Simulation summary

Within r²SCAN and r²SCAN+rVV10, MgGa2SnAs4 [I-42m] (remark: signs depend on the cell's orientation) is found to have an ionic contribution to the clamped EO tensor element r<sub>63</sub> of 1.05 pm/V and an ionic contribution to the clamped EO tensor element r<sub>41</sub> of 1.19 pm/V. AgInGeS4 [I-4] was studied in r²SCAN and r²SCAN+rVV10 (remark: signs depend on the cell's orientation), where its ionic contribution to the clamped EO tensor element r<sub>41</sub> equals 2.69 pm/V, its ionic contribution to the clamped EO tensor element r<sub>63</sub> equals 1.03 pm/V, its ionic contribution to the clamped EO tensor element r<sub>51</sub> equals 0.18 pm/V and its ionic contribution to the clamped EO tensor element r<sub>13</sub> equals 0.34 pm/V. Within r²SCAN and r²SCAN+rVV10, ordered Sn<sub>0.5</sub>Si<sub>0.5</sub>Se<sub>2</sub> [P-42c] (remark: signs depend on the cell's orientation) is found to have an ionic contribution to the clamped EO tensor element r<sub>41</sub> of -1.57 pm/V and an ionic contribution to the clamped EO tensor element r<sub>63</sub> of -0.77 pm/V. Li2TaNbO6 [R3] was studied in r²SCAN (remark: signs depend on the cell's orientation), where its ionic contribution to the clamped EO tensor element r<sub>33</sub> equals 23.4 pm/V, its ionic contribution to the clamped EO tensor element r<sub>51</sub> equals 13.7 pm/V, its ionic contribution to the clamped EO tensor element r<sub>13</sub> equals 8.00 pm/V, its ionic contribution to the clamped EO tensor element r<sub>22</sub> equals 3.90 pm/V, its ionic contribution to the clamped EO tensor element r<sub>11</sub> equals -0.49 pm/V and its ionic contribution to the clamped EO tensor element r<sub>41</sub> equals 0.01 pm/V. SiSeS [Ima2] was studied in r²SCAN and r²SCAN+rVV10 (remark: signs depend on the cell's orientation), where its ionic contribution to the clamped EO tensor element r<sub>33</sub> equals -0.29 pm/V, its ionic contribution to the clamped EO tensor element r<sub>23</sub> equals 0.30 pm/V, its ionic contribution to the clamped EO tensor element r<sub>42</sub> equals 0.10 pm/V, its ionic contribution to the clamped EO tensor element r<sub>13</sub> equals 0.03 pm/V and its ionic contribution to the clamped EO tensor element r<sub>51</sub> equals -0.03 pm/V. Within r²SCAN, Ba3Ti2O7 [Fmm2] (remark: signs depend on the cell's orientation) is found to have an ionic contribution to the clamped EO tensor element r<sub>33</sub> of -20.8 pm/V, an ionic contribution to the clamped EO tensor element r<sub>51</sub> of -14.5 pm/V, an ionic contribution to the clamped EO tensor element r<sub>13</sub> of -10.3 pm/V, an ionic contribution to the clamped EO tensor element r<sub>23</sub> of -6.69 pm/V and an ionic contribution to the clamped EO tensor element r<sub>42</sub> of -4.46 pm/V. BiB2O4(OH) [P31] was studied in r²SCAN (remark: signs depend on the cell's orientation), where its ionic contribution to the clamped EO tensor element r<sub>33</sub> equals -6.64 pm/V, its ionic contribution to the clamped EO tensor element r<sub>13</sub> equals -4.94 pm/V, its ionic contribution to the clamped EO tensor element r<sub>22</sub> equals 1.49 pm/V, its ionic contribution to the clamped EO tensor element r<sub>51</sub> equals -1.09 pm/V, its ionic contribution to the clamped EO tensor element r<sub>11</sub> equals -0.71 pm/V and its ionic contribution to the clamped EO tensor element r<sub>41</sub> equals 0.87 pm/V. Al<sub>2</sub>CaSiO<sub>6</sub> [Cc] was studied in r²SCAN (remark: signs depend on the cell's orientation), where its ionic contribution to the clamped EO tensor element r<sub>11</sub> equals -1.14 pm/V, its ionic contribution to the clamped EO tensor element r<sub>13</sub> equals -0.29 pm/V, its ionic contribution to the clamped EO tensor element r<sub>51</sub> equals -0.17 pm/V, its ionic contribution to the clamped EO tensor element r<sub>62</sub> equals 0.24 pm/V, its ionic contribution to the clamped EO tensor element r<sub>23</sub> equals 0.17 pm/V and its ionic contribution to the clamped EO tensor element r<sub>31</sub> equals -0.25 pm/V. Mg2ZnMoN4 [I-42m] was studied in r²SCAN (remark: signs depend on the cell's orientation), where its ionic contribution to the clamped EO tensor element r<sub>41</sub> equals 0.35 pm/V and its ionic contribution to the clamped EO tensor element r<sub>63</sub> equals -0.03 pm/V. AlGaMgTe<sub>3</sub>Se [P1] was studied in r²SCAN and r²SCAN+rVV10 (remark: signs depend on the cell's orientation), where its ionic contribution to the clamped EO tensor element r<sub>52</sub> equals -0.68 pm/V, its ionic contribution to the clamped EO tensor element r<sub>41</sub> equals -0.62 pm/V, its ionic contribution to the clamped EO tensor element r<sub>63</sub> equals 0.04 pm/V, its ionic contribution to the clamped EO tensor element r<sub>13</sub> equals 0.36 pm/V, its ionic contribution to the clamped EO tensor element r<sub>51</sub> equals 0.36 pm/V and its ionic contribution to the clamped EO tensor element r<sub>53</sub> equals -0.21 pm/V. Within r²SCAN, Bi<sub>2</sub>OS<sub>2</sub> [Cmc2<sub>1</sub>] (remark: signs depend on the cell's orientation) is found to have an ionic contribution to the clamped EO tensor element r<sub>33</sub> of -7.11 pm/V, an ionic contribution to the clamped EO tensor element r<sub>42</sub> of 7.36 pm/V, an ionic contribution to the clamped EO tensor element r<sub>23</sub> of 5.79 pm/V, an ionic contribution to the clamped EO tensor element r<sub>51</sub> of 5.43 pm/V and an ionic contribution to the clamped EO tensor element r<sub>13</sub> of 0.49 pm/V. Within r²SCAN and r²SCAN+rVV10, InCdPSe [R3m] (remark: signs depend on the cell's orientation) is found to have an ionic contribution to the clamped EO tensor element r<sub>33</sub> of 0.43 pm/V, an ionic contribution to the clamped EO tensor element r<sub>22</sub> of -0.39 pm/V, an ionic contribution to the clamped EO tensor element r<sub>51</sub> of 0.00 pm/V and an ionic contribution to the clamped EO tensor element r<sub>13</sub> of -0.11 pm/V. Within r²SCAN and r²SCAN+rVV10, Ca<sub>4</sub>Sb<sub>2</sub>S [I-42d] (remark: signs depend on the cell's orientation) is found to have an ionic contribution to the clamped EO tensor element r<sub>63</sub> of -2.80 pm/V and an ionic contribution to the clamped EO tensor element r<sub>41</sub> of -0.62 pm/V. ordered AgTe<sub>0.5</sub>Se<sub>0.5</sub>S [Cc] was studied in r²SCAN and r²SCAN+rVV10 (remark: signs depend on the cell's orientation), where its ionic contribution to the clamped EO tensor element r<sub>33</sub> equals 9.45 pm/V, its ionic contribution to the clamped EO tensor element r<sub>23</sub> equals 3.95 pm/V, its ionic contribution to the clamped EO tensor element r<sub>42</sub> equals 3.58 pm/V, its ionic contribution to the clamped EO tensor element r<sub>31</sub> equals -1.05 pm/V, its ionic contribution to the clamped EO tensor element r<sub>53</sub> equals -1.25 pm/V and its ionic contribution to the clamped EO tensor element r<sub>13</sub> equals 2.86 pm/V. Within r²SCAN, Pb4Zr3TiO12 [P1] (remark: signs depend on the cell's orientation) is found to have an ionic contribution to the clamped EO tensor element r<sub>22</sub> of 14.0 pm/V, an ionic contribution to the clamped EO tensor element r<sub>61</sub> of 11.4 pm/V, an ionic contribution to the clamped EO tensor element r<sub>33</sub> of -11.2 pm/V, an ionic contribution to the clamped EO tensor element r<sub>12</sub> of 8.22 pm/V, an ionic contribution to the clamped EO tensor element r<sub>11</sub> of 6.02 pm/V and an ionic contribution to the clamped EO tensor element r<sub>32</sub> of 5.31 pm/V. Within r²SCAN and r²SCAN+rVV10, niobium oxide dibromide [C2] (remark: signs depend on the cell's orientation) is found to have an ionic contribution to the clamped EO tensor element r<sub>22</sub> of -36.4 pm/V, an ionic contribution to the clamped EO tensor element r<sub>12</sub> of -4.16 pm/V, an ionic contribution to the clamped EO tensor element r<sub>32</sub> of -3.04 pm/V, an ionic contribution to the clamped EO tensor element r<sub>43</sub> of -2.72 pm/V, an ionic contribution to the clamped EO tensor element r<sub>52</sub> of -0.44 pm/V and an ionic contribution to the clamped EO tensor element r<sub>41</sub> of 0.61 pm/V.